Calculated properties

monoclinic Cu3GaAl2Se6 (C2, #5), magnesium-on-aluminum substitution (Mg(Al)), 2b site (0, 0.75, 0.5), under growth conditions most favorable to the defect by r2SCAN with HSE06 band edges -> defect formation energy E^f for a mid-gap Fermi level 0.03 eV
K2UO4 (I4/mmm), Nb on U's site by DD-RSH-CAM -> trap level E_t − E_v (+/0) 2.70 eV, trap depth E_c − E_t (+/0) 3.51 eV, trap level E_t − E_v (0/-) 3.27 eV, trap depth E_c − E_t (0/-) 2.95 eV
majindeite (Mg2Mo3O8), rhenium-on-molybdenum substitution (Re(Mo)) by r2SCAN with HSE06 band edges (remark: further charges may be stable) -> PL FWHM (300 K, hole capture, initial charge 0) 0.40 eV
ZrS2 (P63mc), Zr vacancy, in the growth that favours it most by r2SCAN+rVV10 with HSE06 band edges -> E_f(q = -4, E_F = E_VBM) 8.73 eV
In2Si0.5Ge1.5O7 (C2/m, #12), random substitutional alloy by DFT (r2SCAN) -> mean atomic volume 12.7 Å³ per atom
monoclinic CaMg(AsO4)F (C2/c, #15), (11-1) surface plane, terminated by F over Mg, from the bulk band edges by DFT (r2SCAN) -> E_vac − E_VBM 7.34 eV
tetragonal NiZn4 (I4/m, #87), (101) surface plane, terminated by Zn over Zn and Ni by DFT (r2SCAN) -> specific surface energy 1.37 J m⁻²
Sr2GaNbO6 (I4/m), (100) surface, ending in half a plane of O over half a plane of O and Sr2GaNbO2 by DFT (r2SCAN) -> specific surface energy 1.31 J m⁻²
GaN (gallium nitride), calcium–aluminum complex (Ca(Ga)–Al(Ga)) by DFT (r2SCAN) -> association energy (isolated defects minus complex) for (Al(Ga)–Ca(Ga))^0 from Al(Ga)^0 + Ca(Ga)^0 0.04 eV, association energy (isolated defects minus complex) for (Al(Ga)–Ca(Ga))^- from Al(Ga)^0 + Ca(Ga)^- 0.05 eV
tetragonal NbO2 (niobium dioxide) (I41/amd, #141), (103) surface plane, terminated by NbO over O by DFT (r2SCAN) -> specific surface energy 1.17 J m⁻²
γ-bismuth triborate (P21/c, #14), silicon-on-boron substitution (Si(B)), site 4e, (x, y, z) = (0.32, 0.66, 0.79), μ limit with the lowest defect E_form by r2SCAN with HSE06 band edges -> E_f(q = +1, E_F = E_VBM) -1.78 eV, E_f(q = 0, E_F = E_VBM) 2.14 eV, E_f(q = -1, E_F = E_VBM) 6.99 eV
K2Mo2O7 (P-1), (010) surface, ending in 2 O over K, from the bulk band edges by hybrid DFT (HSE06) -> E_vac − E_VBM 8.24 eV